At the ωB97M-V//ωB97X-D3(BJ) level, gaseous MnCp(CO)2(PH3)⁺ (cation of: dicarbonyl(cyclopentadienyl)(phosphine)manganese) shows a multiplicity of the most stable spin state of 2.

According to ωB97M-V//ωB97X-D3(BJ), gaseous Cu(C2H5)(dmap) (dmap: 1-dimethylamino-2-propoxide) has a lowest-energy spin multiplicity of 2.

According to ωB97M-V//ωB97X-D3(BJ), gaseous Ru(NH2)2F3 has a lowest-energy spin multiplicity of 2.